Computed values

At the PBEsol level, Si: silicon with 1 B added and 3 Si removed, structure faab14 shows an energy relative to the starting structure of -2.15 eV.
According to r2SCAN+U, LiMnO2 (space group Pmmn) has a theoretical band gap of 1.86 eV.
At the r2SCAN+rVV10 level, Pd3Tl (space group Pm-3m) shows a formation energy of -0.23 eV per atom.
According to r2SCAN, Li3Ba4AgP2 (space group R3m) has a calculated density of 3.87 g/cm^3, an E_coh of 2.93 eV per atom and a Fermi-level density of states of 0.472 per eV per atom.
At the r2SCAN level, 4H-SiC, doped with 10^18.3 cm⁻³ Al, grown at 1350 °C with anion share 1 and 10^−1 bar of hydrogen (remark: hydrogen from H2 or its compound with the anion, whichever gives it the lower chemical potential; an upper limit) shows a log₁₀(compensating charge density/cm⁻³) of 12.
At the BEEF-vdW level, Lu2Ru2Al (space group C2/c) shows a cell volume per atom of 19.8 Å3/atom.
According to r2SCAN+D4, BSe (boron monoselenide) (space group R-3m) has a cell volume per atom of 16.3 Å3/atom.
At the r2SCAN+rVV10 level, NaLaSe2 (space group R-3m) shows a calculated density of 4.74 g/cm^3, an energy relative to competing phases of -46 meV per atom and an E_coh of 4.70 eV per atom.